scandium aluminum vanadium oxide ScAlV2O8 (space group I-4m2) by LDA+U (remark: doubtful: it includes the strain energy of another functional's geometry) => mixing enthalpy with respect to I41/amd ScVO4 and I41/amd AlVO4 40.07 meV/atom